Calculations on ordered Zr0.5Ti0.5VCo2Si2 (Pm) with PBEsol (remark: doubtful: it includes the strain energy of another functional's geometry) yield an alloy formation enthalpy from the Pmn21 parent compounds TiVCo2Si2 and ZrVCo2Si2 of 3.043 meV/atom.